{"compound": "IrAl (CsCl prototype), Σ5 (310)[001] symmetric tilt GB, Ta on Ir site", "system": "Ir-site substitution at the loosest site, GB area per solute 0.85 nm²", "method": "r²SCAN", "remark": "not checked against measurements", "segregation energy from a substitutional site in bulk IrAl (negative if bound) [eV]": -2.05}